First-principles data

With r²SCAN+rVV10, we obtain for the band of the skeletal bend at C bonded to Mo and O (mixed with the skeletal bend at Mo bonded to five C and O; the highest in wavenumber of 4 such; one mode per cell) at the reacting site after the step Mo(CO)6 → Mo(CO)5* + CO on α-cristobalite SiO2(101) with 4.9 single silanols per nm² (1.6 nm² cell) (remark: not checked against measurements; the product may have lower forms) an infrared intensity (per cell, field normal to the surface) of 6.2 km/mol.